First-principles data

ZrBeSi (P6₃/mmc, No. 194), r2SCAN-relaxed structure by PBEsol => areal ballistic conductance for transport normal to the (0001) plane 0.190 ×10¹⁵ S/m², areal ballistic conductance for transport normal to the (10-10) plane 0.178 ×10¹⁵ S/m², areal ballistic conductance for transport normal to the (11-20) plane 0.176 ×10¹⁵ S/m², areal ballistic conductance for transport normal to the (10-11) plane 0.181 ×10¹⁵ S/m²
Si0.5Ge0.5(100)-(2×1), with one F on each dimer atom, etch step (*Si)2GeF2 + H(g) → (*Si)GeHF2 + *Si• (H• breaking the Ge-Si back bond, from the Ge side; once the site has reacted with 1 F2), at a site where one Ge atom starts bonded to F at 1.72, F at 1.77, Si at 2.39, Si at 2.40 Å, 1.22 nm² cell by HSE06-D3(BJ)//r²SCAN+rVV10 (remark: not checked against measurements; one random arrangement of the alloy) => reaction energy relative to the separated reactants -1.12 eV
decomposition of surface-bound CH₃CCH to surface-bound CH₃CC and hydrogen adatom on Mo(111) by RPBE//rev-vdW-DF2 (remark: not checked against measurements) => reaction energy with each species adsorbed separately -0.37 eV
InGaZnO4 (P2/m), vacancy of Ga, with its cations ordered, in its lowest form at each charge by r2SCAN (remark: a doubtful state; the supercell may bias an open shell's anisotropy; not checked against measurements) => minimum principal component of the elastic dipole tensor for q = 0 (positive = expansive) 0.5 eV, intermediate principal elastic dipole component, charge 0 (sign convention: positive = expansive) 7.2 eV, elastic dipole tensor, max. principal value (q = 0, > 0 for expansion) 7.5 eV
gas-phase reaction Si(OEt)4 → Si(OH)(OEt)3 + C2H4 by transition-state theory on ωB97M-V//PBE0-D3(BJ) (remark: not checked against measurements) => lg(k∞/s⁻¹) at T = 200 °C -14.9, lg(k∞/s⁻¹) at T = 300 °C -9.8, lg(k∞/s⁻¹) at T = 400 °C -6.2
reaction CoOI(g) + e⁻ → CoO(g) + I⁻(g) by r²SCAN-D4//ωB97X-D3(BJ) (remark: not checked against measurements) => minimum energy thermochemically required for the reaction at 0 K 0.02 eV
polar orthorhombic Hf₀.₅Zr₀.₅O₂ (space group Pca2₁), ε_biax = -2%, (101) film, one Hf₁₆Zr₁₆O₆₄ SQS, monodomain, axes: 1 long, 3 along P (P = 0 in fluorite) by r2SCAN (remark: not checked against measurements) => piezoelectric stress constant e33 -1.65 C/m2, piezoelectric stress constant e31 -1.71 C/m2, piezoelectric stress constant e32 -2.00 C/m2, piezoelectric stress constant e15 -0.29 C/m2, piezoelectric stress constant e24 0.66 C/m2
thiospinel NiCo₂S₄, r2SCAN-relaxed structure by HSE06 + Boltzmann transport with a constant mean free path (remark: not checked against measurements) => orbital magnetoresistance with the field perpendicular to the current (three-axis average, field × mean free path = 100 T nm) 1.9 %, orbital magnetoresistance with the field perpendicular to the current (three-axis average, field × mean free path = 1000 T nm) 39 %, three-axis-averaged longitudinal orbital magnetoresistance at Bλ = 100 T·nm 0.86 %, three-axis-averaged longitudinal orbital magnetoresistance at Bλ = 1000 T·nm 15 %
NiAl(110) surface carrying 26.0 adsorbed hydrogen atoms per nm², with no adsorbates beforehand, removal of one surface atom as Ni(g), 0.92 nm² slab cell by r²SCAN+rVV10 (remark: not checked against measurements; a rebuilt layer, which a real surface needn't reach; an upper bound) => ΔE_rem (minimum over sites found, any ligands supplied by the surface) 5.57 eV
a 2-atom Rh cluster on Si(100)-(2×1), with one H on each dimer atom, lowest form found, including any reaction with the surface by r²SCAN+rVV10 (remark: this method missed its lab check; an atom lies within the surface; it reacts with the surface, and a lower structure may well be missing) => per-atom dissociation energy of the supported cluster into isolated adatoms 0.33 eV, E/atom above the bulk metal 0.69 eV, average energy per atom needed to remove all atoms of the cluster from the surface to vacuum as free atoms 5.10 eV
α-GaN, Sb_Ga, +2 charge state, 1 × 10²⁰ defects per cm³, excluding scattering by free carriers, isotropic average by r²SCAN + T-matrix and Boltzmann transport (remark: this method missed its lab check on dopants that give free carriers; the defect's scattering is probably a little low) => loss of lattice thermal conductivity (LTC) at 300 K 37 %, additional thermal resistivity at 300 K 2.5 m K/kW
the gas-phase insertion NbCl5 + SiCl2 → Nb(SiCl3)Cl4 by ωB97M-V//ωB97X-D3(BJ) (remark: this method missed its lab check on transition metals' reaction enthalpies) => enthalpy change of the reaction at 298 K -135.0 kJ/mol, Δ_rG(100 °C, 1 bar) -70.4 kJ/mol, Δ_rG(200 °C, 1 bar) -52.4 kJ/mol, Δ_rG(300 °C, 1 bar) -34.5 kJ/mol, Δ_rG(400 °C, 1 bar) -16.6 kJ/mol
gas-phase electron-impact dissociative ionization FeCl(CO)₄ + e⁻ → Cl⁺ + Fe(CO)₄ + 2e⁻ by r²SCAN-D4//ωB97X-D3(BJ) (remark: not checked against measurements; a ground state's spin is unsure) => minimum energy thermochemically required for the reaction at 0 K 16.10 eV
dissociative electron attachment to gas-phase InH₂(NH₂) forming NH₂⁻ and InH₂ by PBE0-D3(BJ)//ωB97X-D3(BJ) (remark: not checked against measurements) => minimum energy thermochemically required for the reaction at 0 K 2.62 eV
a-SiO₂ with a surface OH coverage of 4.1 per nm², HfI4 adsorbed on a full inhibitor layer of bis(dimethylamino)dimethylsilane (bound by SiMe2(NMe2)2 + H* → SiC4H12N* + C2H7N; 2.1 per nm²), at a gas pressure of 10 Pa, in a 1.45 nm² simulation cell by transition-state theory on rev-vdW-DF2//r²SCAN+rVV10 (remark: not checked against measurements; one patch of a glass that a learned potential made; the slab has a lower form; with estimated vibrations) => log10 of the fractional coverage of physisorbed or chemisorbed intact molecules in equilibrium with the gas at 250 °C, not counting reactions -11.9
breaking of the silicon-silicon bond in Si(OH)₃-SiH₂OH (a molecular model of silicon) by HF under aqueous conditions, 3 additional explicit water molecules, 1 M etchant, associative mechanism by LC-ωPBE-D3(BJ)/SMD//B3LYP-D4 (remark: this method missed its lab check; the change with temperature is unreliable) => common logarithm of the transition-state theory (TST) rate per bond per second in 1 molar etchant at 80 °C -3.4